Computed values

Within MS0, La2PtNiB2N2 (P-4m2) is found to have a DOS near EF (about ±0.2 eV) of 0.336 states/eV per atom.